Simulation summary

We ran DFT (PBEsol) on monoclinic LaYMo2N6 [Pm] and found that its electron effective mass is 0.81 electron masses.
We ran EAM (force field) on Ti2Co2Pd [P4/mbm] and found that its volume is 15 Å³ per atom.
We ran MS-PBEl on Br substituting for Te in Hf5Te4 [I4/m] (1 in 12) and found that its density of states within about 0.4 eV of the Fermi level is 0.535 states/eV per atom.
We ran DFT (r2SCAN) on a neutral Ni interstitial in NiNbGe2 [P4/nmm] (32-atom cell) (remark: doubtful) and found that its net spin moment of the cell is 4.407 μB.
We ran r²SCAN+SOC on Cl incorporated on the S sublattice (next to 1 Ag and 3 Ni) in rhombohedral Ni6AgS8 [R-3] (1 in every 16 substituted) and found that its density of states within about 0.4 eV of the Fermi level is 0.561 states/eV per atom.
When Si incorporated on the vanadium sublattice in tetragonal HfV2WO10 [P4] (1 in every 4 substituted) is calculated with vdW-DF-C09 (remark: doubtful: the run may have ended in a false, metastable or unconverged electronic or spin state), the net spin moment of the cell is 0.121 μB and the largest spin moment on one atom is 0.038 μB.
When monoclinic BaSnCuSe3 [P2_1/m] is calculated with MACE-MPA-0 (machine-learned potential), the formation energy is -0.9 eV per atom.
We ran hybrid DFT (HSE06) on tetragonal BaCa2Mg [P4mm] and found that its density of states within about 0.2 eV of the Fermi level is 0.922 states/eV per atom and its mean Fermi velocity is 3.305 10⁵ m/s.